tetragonal Zr2Ni2Sn (space group P4/mbm) / DFT-r2SCAN / modulus of the nickel nuclear quadrupole coupling e²Qq/h: 13.3 MHz / highest pure quadrupole resonance frequency of nickel: 7.22 MHz / electric field gradient V_zz at Sn: 10.4 ×10²¹ V/m² / EFG asymmetry parameter η at the Sn site: 0.00
SrCa2V2O8 (space group R-3) / DFT-r2SCAN / modulus of the calcium nuclear quadrupole coupling e²Qq/h: 2.16 MHz / highest pure quadrupole resonance frequency of calcium: 0.462 MHz / electric field gradient V_zz at V: -0.26 ×10²¹ V/m² / EFG asymmetry parameter η at the V site: 0.00 / modulus of the vanadium nuclear quadrupole coupling e²Qq/h: 0.323 MHz / highest pure quadrupole resonance frequency of vanadium: 0.069 MHz
hexagonal Tl3PO3S (space group P6_3) / r2SCAN+rVV10 / modulus of the oxygen nuclear quadrupole coupling e²Qq/h: 4.50 MHz / highest pure quadrupole resonance frequency of oxygen: 1.28 MHz / electric field gradient V_zz at S: 12.9 ×10²¹ V/m² / EFG asymmetry parameter η at the S site: 0.00 / modulus of the sulfur nuclear quadrupole coupling e²Qq/h: 21.6 MHz / highest pure quadrupole resonance frequency of sulfur: 10.8 MHz
CsCaCuF6 (space group Imma) / DFT-r2SCAN / modulus of the calcium nuclear quadrupole coupling e²Qq/h: 4.33 MHz / highest pure quadrupole resonance frequency of calcium: 0.878 MHz / electric field gradient V_zz at Cu: 5.55 ×10²¹ V/m² / EFG asymmetry parameter η at the Cu site: 0.01 / modulus of the copper nuclear quadrupole coupling e²Qq/h: 29.5 MHz / highest pure quadrupole resonance frequency of copper: 14.8 MHz